- Se3MoO12 [P4mm]: PET-MAD-S 1.6 (machine-learned potential) average volume per atom 14 Å³ per atom